Calculated properties

Ba2RuCdO6 (space group C2/m, no. 12) was studied in r2SCAN meta-GGA, where its average volume per atom equals 14.3 Å^3/atom. Within r2SCAN meta-GGA, CoNi2Ag (space group R-3m, no. 166) is found to have a min. optical phonon freq. at Γ (imag. as negative) of 64.81 1/cm. Ti3Sn2S5Se5 (space group P3m1, no. 156) was studied in r²SCAN+SOC, where its density of states within about 0.4 eV of the Fermi energy equals 0.232 states/eV per atom. Within HSE06 hybrid DFT, Mg2CdHgZnSe5 (space group Cm) is found to have a computed min. direct gap of 1.946 eV. FeGa2O4 (space group P-3m1, no. 164) was studied in rVV10 (remark: without LO-TO splitting), where its ω_max(Γ) equals 644 1/cm. Ta5Mo (space group P-3m1, no. 164) was studied in HSE06 hybrid DFT, where its computed bandgap energy equals 0.00 eV. Within r2SCAN meta-GGA, ordered AlSb0.25P0.75 (space group P2_1, no. 4) (remark: without LO-TO splitting) is found to have an ω_max(Γ) of 430 1/cm. Within PBEsol+SOC, HfRh2Fe (space group P4/mmm, no. 123) (remark: not the ground state) is found to have a magnetic moment per atom of 0.90 Bohr magnetons per atom. Within r2SCAN meta-GGA, Ca3MnCuO5 (space group Imm2) is found to have an average volume per atom of 12.3 Å^3/atom. Sc4Al2CN (space group P-3m1) was studied in r2SCAN meta-GGA, where its density of states within about 0.2 eV of the Fermi energy equals 0.448 states/eV per atom. Cs2HgClBr3 (space group Immm, no. 71) (under biaxial strain of -1% in the (100) plane) was studied in DFT (PBEsol), where its min. optical phonon freq. at Γ (imag. as negative) equals 27.63 1/cm, its mean clamped-ion dielectric constant equals 3.829 and its orientationally averaged refractive index in the long-wavelength limit equals 1.957. Within AM05, Mg3Y6Al2In (space group Immm, no. 71) is found to have a computed bandgap energy of 0.00 eV.